Crystal & Space group & Functional & Remark & Result \\
\hline
HoRh & Pm-3m & vdW-DF2 & 4f moments left out & μ$_{spin}$(Rh) 0.00 μB \\
pyrite-type rhodium diselenide & - & PBE0 & - & μ$_{spin}$(Rh) 0.55 μB \\
Rh2Si & Pnma & vdW-DF2 & - & μ$_{spin}$(Rh) 0.00 μB \\
Heusler Rh2MnGe & Fm-3m & DFT-PBEsol & - & μ$_{spin}$(Rh) 0.00 μB; μ$_{spin}$(Mn) 3.43 μB \\